Simulation summary

gas-phase dissociative ionization e⁻ + ZrCl4(OMe2) → ZrCl3(OMe2)⁺ + Cl + 2 e⁻
functional: B2GP-PLYP-D3(BJ)//ωB97X-D3(BJ)
remark: not checked against measurements
thermochemical threshold at 0 K: 10.64 eV

gas-phase reaction WCl5(NCO) → WCl5 + NCO
functional: ωB97M-V//PBE0-D3(BJ) in PySCF
remark: not checked against measurements; spin-orbit coupling is treated only roughly
ΔH_diss(298 K) of the bond: 221.1 kJ mol⁻¹

amorphous In-Ga-Zn oxide (In:Ga:Zn = 3:1:1), O atom (neighbours Ga at 1.88 Å (which has 4 O), In at 2.10 Å (4 O), In at 2.12 Å (5 O); 2.56 Å from the defect) at an O vacancy (charge +2; the missing O was bonded to 3 In; nearest metals In at 2.6 Å, In at 2.6 Å, In at 2.7 Å, In at 3.1 Å and In at 3.5 Å), 1 eV broadening, energy scale calibrated to ZnO's measured peak
functional: LAK with a full core hole on r2SCAN geometries
remark: such values missed their lab check; a learned potential made the glass
O K-edge XANES onset energy at σ = 0.25 Mb: 531.60 eV
O K-edge XAS intensity-weighted average energy (IWAE, 528–548 eV): 538.24 eV
O K-edge XANES peak energy (peak 1 of 4): 532.9 eV
O K-edge NEXAFS peak energy (2nd peak out of 4): 539.9 eV
energy of the 3rd of 4 absorption maxima at the oxygen K edge: 542.1 eV
X-ray absorption peak energy E_p (O K edge, 4th of 4 peaks): 545.4 eV

amorphous 2:1:2 indium-gallium-zinc oxide, Zn atom (bonded to 5 O at 1.95 to 2.46 Å), pristine, quenched model 4
functional: HSE06 on r2SCAN geometries
remark: such values missed their lab check; a learned potential made the glass
⁶⁷Zn quadrupole coupling constant (C_Q): -22.2 MHz

clean amorphous InGaZnO4 surface, Cl atom (in BCl2; bonded to B, and to Zn of the surface) of reacted BCl3 (split into BCl2 (on O and Zn) and Cl (on Ga)), surface concentration Γ = 0.86 nm⁻²
functional: PBEsol ΔSCF on r2SCAN+rVV10 geometries
remark: not checked against measurements; one small patch, and a learned potential made the glass; other products may be lower
Cl 2p3/2 core-level shift (CLS) from the line of Cl bound to B in gas-phase BCl3: -0.94 eV

bare W(110), reaction SiH3(NSi2H6) → SiH2(NSi2H6)* + H* at a full inhibitor layer of (dimethylamino)trimethylsilane (bound by SiMe3(NMe2) → SiC5H14N* + ½ H2; 2.0 per nm²), less one molecule per cell,, 1.48 nm² cell, gas at 10 Pa
functional: transition-state theory on optB88-vdW//r2SCAN+rVV10
remark: not checked against measurements; with estimated vibrations
log10(k/s⁻¹) from the adsorbed state at 250 °C: 12.6

the gas-phase dissociative electron attachment e⁻ + InMe3(CO) → InMe2(CO)⁻ + CH3
functional: ωB97M-V//ωB97X-D3(BJ)
remark: not checked against measurements
thermochemical threshold at 0 K: 1.60 eV

4H-carborundum, Co_Si center, 4H polytype, charge 0, spin 1/2, on the hexagonal site of Si, about Cs symmetry, nucleus: Si with 4 C at 1.88 to 1.90 Å, 3.08 Å from the atom with the most spin, mean of 2 alike
functional: HSE
remark: may be spin-contaminated; the isotropic part lacks core polarization
²⁹Si Fermi contact term: -13.5 MHz
²⁹Si anisotropic hyperfine parameter b (with A∥ = a + 2b): -0.69 MHz

β-Si3N4(0001) functionalized with NH2 at 6.0/nm² and NH at 6.0/nm², band of the umbrella of CH3 bonded to Si (3 modes per cell) at the reacting site after the step N-H* + SiMe3Cl → N-SiMe3* + HCl, lateral cell size 1.5 nm²
functional: rev-vdW-DF2
remark: such values missed their lab check in r2SCAN+rVV10; the product may have lower forms
intensity-weighted mean harmonic frequency: 1228 1/cm

hcp Ru(11-22) with a flat, clean surface, primitive surface cell
functional: r²SCAN
first interlayer spacing relaxation (negative if contracted): -13.9 %

the reaction NHNH* → 2 NH* on Mo(111)
functional: r2SCAN+rVV10//rev-vdW-DF2
remark: not checked against measurements
surface reaction energy ΔE, each adsorbate in its own cell: -2.15 eV

α-cristobalite SiO2(101) with 4.9 single silanols per nm², etch step (*O)3Si(NH2) + H2O(g) → (*O)2Si(NH2)(OH) + *OH (H2O breaking the Si-O back bond), 1.63 nm² cell
functional: r2SCAN+rVV10
ZPE correction to the activation energy from the adsorbed state: 0.00 eV
zero-point energy difference, transition state minus isolated reactants: 0.10 eV
ZPE correction to the reactant adsorption energy: 0.11 eV
ZPE correction to the reaction energy (separated reactants → product): 0.13 eV

the gas-phase dissociation InF⁻ → In + F⁻
functional: ωB97M-V//ωB97X-D3(BJ)
remark: not checked against measurements
E_diss at 0 K: 2.20 eV

lone chromium atom on a free-standing one-layer 1H-NbS2 membrane with one missing S atom in the top face, adatom site after deposition from below
functional: rev-vdW-DF2
remark: the spin state depends on the k-mesh
Hirshfeld moment on Cr: 2.78 Bohr magnetons
M_tot: 3.44 Bohr magnetons

HfO2(-111) (monoclinic, hydroxylated, 2.3 terminal OH nm⁻² + 2.3 bridging OH nm⁻²), C atom (bonded to 2 H, C and Ru; one of 2 alike) of intact adsorbed tricarbonyl(2,3-dimethylbutadiene)ruthenium, surface concentration Γ = 0.76 nm⁻²
functional: HSE06 ΔSCF on r2SCAN+rVV10 geometries
remark: its lab check passed, but had no case like this
C 1s core-electron binding energy (CEBE) from the adsorbate-free substrate's vacuum level on a scale anchored to one measured line: 289.81 eV

reaction of Si(GeH3)(OH)2–GeH3 (model compound for SiGe) with HF and the H3O⁺ ion that cleaves the Si–Ge linkage in water, extra explicit H2O: 3, etchant: 1 mol/L, preassociated, mechanism: associative
functional: LC-ωPBE-D3(BJ)/SMD//B3LYP-D4
remark: this method missed its lab check; ωB97M-V's barriers for Ge and SiGe are far above those from measured etch rates
Gibbs free energy of activation ΔG‡ at 25 °C for the greatest climb from the reactants or any previously reached minimum: 97.2 kJ mol⁻¹
log10 of the per-bond transition state theory rate in s⁻¹ at 25 °C with 1 M preformed etchant complex: -4.2

YAG (yttrium aluminium garnet) (Ia-3d), Mg_Y center, at the chemical-potential limit giving the lowest formation energy, Δμ(Mg) = -4.85 eV, Δμ(Y) = -8.19 eV (elemental references)
functional: r2SCAN with HSE06 band edges + a polaron self-interaction correction
remark: not checked against measurements
defect formation energy of the 0 charge state for E_F at the valence band edge: 2.27 eV

aqueous-phase reaction between NH2OH and Si2H6 forming SiH3(ONH2) and SiH4, non-ionized species at 1 mol·L⁻¹ in pure water, solvent not modeled explicitly
functional: ωB97M-V/C-PCM//B3LYP-D4
remark: checked against only a few measurements
ΔG_rxn at 25 °C: -75.5 kJ mol⁻¹

HfZrO4 (Pc), Cu on Hf's site, an ordered alloy, in its lowest form at each charge
functional: DD-r2SCAN
remark: the supercell may bias an open shell's anisotropy; not checked against measurements
lowest principal value of the force dipole tensor at defect charge q = -2, Fermi level at the top of the valence band (positive when it dilates the crystal): -2.8 eV
intermediate principal value of the elastic dipole tensor (positive = expansive) for charge state -2, Fermi level at the VBM: 0.5 eV
maximum eigenvalue of the elastic dipole tensor P_ij for q = -2 and E_F = E_VBM (positive = expansive): 8.2 eV

Mo(PF3)2 adsorbed on Si-terminated Mo3Si(110)
functional: rev-vdW-DF2
Bader charge on the adsorbate (net): -0.09 e
ΔWF on adsorption, 1.35 nm² per adsorbate: 0.49 eV
highest harmonic wavenumber of the adsorbate: 825 1/cm

unsupported (110) nanosheet of 12 cation layers taken from cubic rock-salt ZnO (Fm-3m), clean surface
functional: r2SCAN+rVV10
remark: not checked against measurements; the k-mesh can miss a band edge
VBM depth below the mean vacuum level of the two faces: 5.30 eV
average electron affinity (EA) of the top and bottom surfaces: 4.70 eV
computed electronic band gap (counting any surface states): 0.60 eV

SiCl2I_ad → SiCl2_ad + I_ad on RhSi(011) (MnP-type, Si-terminated, axes b < a < c)
functional: RPBE//rev-vdW-DF2
E_TS − E_IS, with the adsorbed reactant as initial state: 0.03 eV

4H-SiC (P63mc) doped with 7.6×10²⁰ cm⁻³ Sb (1.56% of the Si sublattice), ordered neutral h-site dopants, 4 C neighbors, undoped-host lattice (r2SCAN), site sym. 3m, w/o SOC
functional: HSE06 on r2SCAN geometries
remark: not checked against measurements; another form is close in energy, and other methods may prefer it
ΔE_VBM (doped minus undoped, host cores aligned): -0.029 eV
VBM spectral weight: 99 %
projection of the VBM state onto Sb: 0.6 %
ΔE_CBM (doped minus undoped, host cores aligned): -0.076 eV
retained spectral weight at the conduction band minimum (CBM): 97 %
projection of the CBM state onto Sb: 5.9 %

the gas-phase dissociation GaH(NMe3) → Ga(NMe3) + H
functional: CCSD(T)//ωB97X-D3(BJ)
remark: not checked against measurements
ΔE_diss(0 K): 2.92 eV